We ran DFT-r2SCAN on Al(Cu)^0 (site 3 of 3) in Ti5Cu3Al2 (P3m1) (40-site supercell, all Δμ = 0 relative to the elemental phases) and found that its formation energy is -0.22 eV.